DFT results

crystal  symmetry  theory  result
LiSc<sub>2</sub>PaSe<sub>6</sub>  R3, No. 146  r2SCAN+rVV10  mean Bader charge (Li) 0.90 e; mean Bader charge (Sc) 1.81 e; mean Bader charge (Pa) 2.18 e; mean Bader charge (Se) -1.12 e
Y<sub>2</sub>FeCo<sub>3</sub>Si<sub>4</sub>  P-4m2, No. 115  r2SCAN  mean Bader charge (Y) 1.73 e; mean Bader charge (Fe) -0.56 e; mean Bader charge (Co) -0.67 e; mean Bader charge (Si) -0.22 e
TiTaTe<sub>4</sub>  P2/m, No. 10  r2SCAN+rVV10  mean Bader charge (Ti) 1.45 e; mean Bader charge (Ta) 1.37 e; mean Bader charge (Te) -0.71 e
Rb<sub>2</sub>Cd(SeO<sub>3</sub>)<sub>2</sub>  R-3m, No. 166  r2SCAN  mean Bader charge (Rb) 0.88 e; mean Bader charge (Cd) 1.36 e; mean Bader charge (Se) 1.97 e; mean Bader charge (O) -1.18 e
RbK5Br6 (rubidium potassium bromide)  C2/m  r2SCAN+rVV10  mean Bader charge (Rb) 0.83 e; mean Bader charge (K) 0.84 e; mean Bader charge (Br) -0.84 e
Nb2Pd  Fmmm  r2SCAN  mean Bader charge (Nb) 0.43 e; mean Bader charge (Pd) -0.86 e
La<sub>5</sub>Pt<sub>2</sub>Sn  I4/mcm, No. 140  r2SCAN  mean Bader charge (La) 1.21 e; mean Bader charge (Pt) -2.03 e; mean Bader charge (Sn) -1.99 e
C<sub>12</sub>H<sub>16</sub>O<sub>4</sub>  P-1, No. 2  r2SCAN+rVV10  mean Bader charge (C) 0.33 e; mean Bader charge (H) 0.05 e; mean Bader charge (O) -1.20 e
Ni<sub>5</sub>GaP<sub>2</sub>  Immm, No. 71  r2SCAN  mean Bader charge (Ni) 0.04 e; mean Bader charge (Ga) 0.38 e; mean Bader charge (P) -0.29 e
CaHf<sub>5</sub>N<sub>6</sub>  C2/m, No. 12  r2SCAN  mean Bader charge (Ca) 1.33 e; mean Bader charge (Hf) 2.11 e; mean Bader charge (N) -1.98 e
Rh<sub>4</sub>Sn<sub>5</sub>  Fmmm, No. 69  r2SCAN  mean Bader charge (Rh) -0.66 e; mean Bader charge (Sn) 0.53 e
Rb7K5O6  Amm2  r2SCAN+rVV10  mean Bader charge (Rb) 0.74 e; mean Bader charge (K) 0.76 e; mean Bader charge (O) -1.50 e
IrGaAl  Pnma, No. 62  r2SCAN  mean Bader charge (Ir) -2.36 e; mean Bader charge (Ga) 0.39 e; mean Bader charge (Al) 1.98 e
CaPt<sub>3</sub>O<sub>4</sub>  Pm-3n, No. 223  r2SCAN  mean Bader charge (Ca) 1.60 e; mean Bader charge (Pt) 0.82 e; mean Bader charge (O) -1.01 e
La<sub>5</sub>YN<sub>5</sub>  C2/m, No. 12  r2SCAN  mean Bader charge (La) 1.47 e; mean Bader charge (Y) 1.93 e; mean Bader charge (N) -1.86 e
Mg16ZnAl12  I-43m  r2SCAN  mean Bader charge (Mg) 1.37 e; mean Bader charge (Zn) -0.31 e; mean Bader charge (Al) -1.80 e
lanthanum aluminium oxide  P-1, No. 2  r2SCAN  mean Bader charge (La) 2.21 e; mean Bader charge (Al) 2.54 e; mean Bader charge (O) -1.58 e
La<sub>2</sub>CuGe<sub>2</sub>  C2/m, No. 12  r2SCAN  mean Bader charge (La) 1.36 e; mean Bader charge (Cu) -0.46 e; mean Bader charge (Ge) -1.12 e
thorium monotelluride  Pm-3m, No. 221  r2SCAN+rVV10  mean Bader charge (Th) 1.20 e; mean Bader charge (Te) -1.20 e
CaScZn<sub>4</sub>  F-43m, No. 216  r2SCAN  mean Bader charge (Ca) 1.28 e; mean Bader charge (Sc) 1.40 e; mean Bader charge (Zn) -0.67 e
Li2SnF6  P-31m  r2SCAN  mean Bader charge (Li) 0.92 e; mean Bader charge (Sn) 2.86 e; mean Bader charge (F) -0.78 e
UTi3S8  C2/m  r2SCAN+rVV10  mean Bader charge (U) 2.09 e; mean Bader charge (Ti) 1.85 e; mean Bader charge (S) -0.95 e
C<sub>26</sub>H<sub>28</sub>CoN<sub>2</sub>O<sub>10</sub>  P-1, No. 2  r2SCAN+rVV10  mean Bader charge (N) -1.33 e; mean Bader charge (H) 0.23 e; mean Bader charge (Co) 1.43 e; mean Bader charge (C) 0.28 e; mean Bader charge (O) -1.25 e
Sr<sub>3</sub>In<sub>2</sub>Sn<sub>2</sub>  C2/m, No. 12  r2SCAN  mean Bader charge (Sr) 1.36 e; mean Bader charge (In) -0.75 e; mean Bader charge (Sn) -1.29 e